DFT results

- bare monoclinic ZrO$_{2}$($\bar{1}$11), reaction InMe3 → InMe2* + Me* (dissociative adsorption), 1.33 nm² supercell: r2SCAN+rVV10 zero-point correction to the adsorption energy before reaction 0.00 eV, zero-point correction to the reaction energy (from the separated reactants to the product) -0.01 eV
- InGaZnO$_{4}$ with an amorphous structure, O atom (bonded to 2 Ga and 1 Zn; 2.87 Å from the defect) at interstitial H (charge -1; as H on metal; nearest metals In at 1.8 Å, In at 2.2 Å, Zn at 2.4 Å, Ga at 3.1 Å and Ga at 3.3 Å): r2SCAN meta-GGA (remark: not checked against measurements; a learned potential made the glass; usually not the lowest form at this charge; includes a lasting rearrangement of the glass; without the cell's charged background, about 0.2 eV higher per unit of positive charge; with the core hole its sign may differ) initial-state O 1s binding-energy shift (relative to its element's mean in the defect-free film) 0.49 eV, initial-state O 1s binding-energy shift (relative to the same atom without the defect) 0.21 eV
- ruthenium aluminide (space group Pm$\bar{3}$m, cubic), Y diffusion by exchange with a vacancy, Ru sublattice, paired with V_Ru, rich limits at the elemental references or the onset of spontaneous vacancy formation, other compounds not considered: r2SCAN meta-GGA (remark: this method missed its lab check; an upper bound; diffusion in real samples may be far faster) activation energy of diffusion with equilibrium vacancies (Ru-rich) 3.70 eV, activation energy of diffusion with equilibrium vacancies (Al-rich) 2.28 eV
- an O vacancy near the interface of amorphous HfO2 on amorphous SiO2 (model 2), 1.2 Å into the amorphous SiO2 from interface 1, total charge 0, reaction: Si-Si + HF → Si-F + H-Si: RPBE + transition-state theory with a kT/h prefactor (remark: one path at one site in one model; an end point may not be fully relaxed; may include a change elsewhere in the stack; the reactants have a lower arrangement; not checked against measurements) log10 of the zero-point-corrected forward rate per second (at 125 °C) -7.1, log10 of the zero-point-corrected forward rate per second (at 400 °C) 1.3